Calculated properties

rev-vdW-DF2 gives cyclopentadiene dehydrogenation (CpH* → (Cp)* + H*) on Ni(111) (remark: not checked against measurements) a reaction energy (each species adsorbed separately) of -0.65 eV.

rev-vdW-DF2 predicts that the surface reaction MoCl5(ads) + AlH3(ads) → AlH3Cl(ads) + MoCl4(ads) on Mo(110) (remark: this method puts whole depositions too far uphill; a bond is so stretched that an adsorbate may be little more than its pieces) has a reaction energy (each species adsorbed separately) of -0.85 eV.

RPBE//rev-vdW-DF2 gives the reaction Ni(CH2CHCH2)(Cp)* → Ni(Cp)* + CH2CHCH2* on Al/Ni-terminated NiAl(110) (remark: this method puts whole depositions too far uphill) a reaction energy (each species adsorbed separately) of -0.71 eV.

rev-vdW-DF2//r2SCAN+rVV10 predicts that the reaction O-H* + MoO2Cl2 → O-MoOCl2(OH)* at a full inhibitor layer of trimethoxy(propyl)silane (bound by Si(nPr)(OMe)3 + H* → SiC5H13O2* + CH4O; 1.8 per nm²) on O-terminated TiN(111) with 1 ML O on the sites of the next N layer and H on 1/3 of the O atoms (slab cell with a surface area of 1.62 nm²) (remark: not checked against measurements) has a reaction energy (from the separated reactants to the adsorbed products) of -0.72 eV.

r2SCAN+rVV10 predicts that the reaction APTES → Si(OEt)2(C3H8N)* + OEt* (APTES = (3-aminopropyl)triethoxysilane) on bare Ru(0001) (1.01 nm² cell) (remark: not checked against measurements) has a reaction energy (from the separated reactants to the adsorbed products) of -3.08 eV.

r2SCAN+rVV10//rev-vdW-DF2 gives CH2CCHC(CH2)O* -> CH2CCHCCH2* + O* on PtSi(011) with Si termination, in the b < a < c setting (remark: not checked against measurements; the surface itself rearranges) a reaction energy (each species adsorbed separately) of 0.40 eV.

optB88-vdW//r2SCAN+rVV10 predicts that the reaction [C2H5O]* + MoO2Cl2 → Cl* + [C2H5O]MoO2Cl at a full inhibitor layer of ethanol (bound by EtOH + OH* → C2H5O* + H2O; 3.4 per nm²) on amorphous WO3 with an OH density of 4.1 nm⁻², as a model of native W oxide (slab cell with a surface area of 1.46 nm²) (remark: not checked against measurements; one patch of a glass that a learned potential made) has a reaction energy (from the separated reactants to the separated products) of 1.59 eV.

r2SCAN+rVV10 predicts that the reaction N-H* + Ru(C6H6)(chd) → N-Ru(C6H6)(chd·H)* (Ru(C6H6)(chd) = (benzene)(1,3-cyclohexadiene)ruthenium) on NH2/NH-terminated amorphous Si3N4 (4.3 NH2/nm², 4.3 NH/nm²) (slab cell with a surface area of 1.16 nm²) (remark: not checked against measurements; its edge-sharing tetrahedra may be unusually reactive; one patch of a glass that a learned potential made; other bonds change too; the slab has a lower form) has a reaction energy (from the separated reactants to the adsorbed products) of 0.01 eV.

r2SCAN+rVV10//rev-vdW-DF2 predicts that the reaction SiF3N(CH3)2* → SiF2N(CH3)2* + F* on Ni-terminated δ-Ni2Si(100) (axes b < a < c) (remark: not checked against measurements) has a reaction energy (each species adsorbed separately) of -0.05 eV.

r2SCAN+rVV10//rev-vdW-DF2 gives NH2* + O* → NH* + OH* on Si-terminated NiSi2(111) (remark: not checked against measurements) a reaction energy (each species adsorbed separately) of 0.20 eV.

RPBE//rev-vdW-DF2 predicts that decomposition of surface-bound cyclo[CH(SiCl2)CHCHCHCH] to surface cyclopentadienyl and surface SiCl2 on CoSi2(110) terminated by both Co and Si (remark: not checked against measurements) has a reaction energy (each species adsorbed separately) of 0.20 eV.

PBE0-D3(BJ) on r2SCAN+rVV10 geometries predicts that the reaction Si-N + HF → Si-F + H-N of one molecule with one Si-N bond in SiOCN glass (H atomic fraction 11%, model stoichiometry Si40O40N18C10H14) (lowest identified by screening such bonds) (remark: the same calculation in r2SCAN+rVV10 missed its lab check on reaction energies; the glass is a bond-switching model) has a reaction energy (from the free gas and the empty glass, negative if favourable) of -1.58 eV.

optB88-vdW//rev-vdW-DF2 predicts that the formation of MoO(NH2)Cl2* and H* from MoO(NH3)Cl2* on the Mo/N-terminated β-Mo2N(001) slab (remark: this method puts whole depositions too far uphill) has a reaction energy (each species adsorbed separately) of -1.03 eV.

HSE06-D3(BJ)//r2SCAN+rVV10 predicts that the ligand transfer F* + AlH(CH3)2 → H* + AlF(CH3)2, which hands H to a top Hf atom (originally bonded to 5 F and 3 O) on surface-fluorinated monoclinic HfO2(-111) (F coverage: 18.3 atoms/nm²) (A = 1.31 nm² per surface cell) (remark: not checked against measurements; other bonds change too; the starting site has a lower form; the surface is metastable, as it has a lower form) has a reaction energy (from the separated reactants to the separated products) of -0.17 eV, a reaction energy (from the separated reactants to the adsorbed products, before desorption) of -2.58 eV and a desorption energy of the gaseous product of 2.41 eV.

optB88-vdW//rev-vdW-DF2 predicts that the reaction hfac* + O* → CF3C(O)CC(CF3)O* + OH* on Cu(111) (hfac: hexafluoroacetylacetonate) (remark: not checked against measurements) has a reaction energy (each species adsorbed separately) of -0.12 eV.

RPBE//r2SCAN+rVV10 gives the etch step *ZnF2 + *O + HF(g) + H2O(g) → *ZnF2-F + *O-H + H2O(g) (HF splitting its H-F bond over ZnF2 and O, with H2O as the proton's relay) on fluorinated wurtzite ZnO(0001), with 5.6 bridging F per nm² (A = 1.08 nm² per surface cell) (remark: not checked against measurements; other bonds change too; the polar slab has an unscreened field; the product isn't quite the equation's) a reaction energy (from the separated reactants to the separated products) of -0.19 eV, a reaction energy (from the separated reactants to the adsorbed products, before desorption) of -0.76 eV and a desorption energy of the gaseous product of 0.56 eV.